At the AM05 level, BiSb [Fm-3m] (remark: doubtful) shows an electronic DOS in a window of about ±0.2 eV centered on the Fermi energy of 0.187 states/eV per atom and a ΔE (vs. R3m phase) of 46.99 meV atom⁻¹. At the r2SCAN level, ordered In0.5Al0.5N [Cm, #8] (+3.6% strain applied along the [010] axis) shows a m_h* (harmonic average over directions) of 0.510 m_e, a strain energy E_s of 11.25 meV atom⁻¹ and a uniaxial stress (tension positive) of 7.735 GPa. According to PBEsol, PbIn9 [C2, #5] (fixed PbSn9 cell) has a mean NN distance of 3.071 Å and a ⟨d_NN⟩ (In site, 6-fold coordination) of 3.147 Å. According to PBEsol, wurtzite BeS (at p = 20 GPa) has a frequency of the lowest Γ-point optical mode (negative values denote imaginary frequencies) of 141.2 cm^-1 and an average ε_∞ of 5.766.